Calculated properties

Crystal, System, Functional, Remark, Bond dissociation energy at 0 K [eV]
SnCl2I + I channel of gas-phase SnCl2I2 dissociation, -, B2GP-PLYP-D3(BJ)//ωB97X-D3(BJ), not checked against measurements, 2.38
CI + N channel of gas-phase ICN dissociation, parent molecule: cyanogen iodide, CCSD(T)//ωB97X-D3(BJ), not checked against measurements, 8.16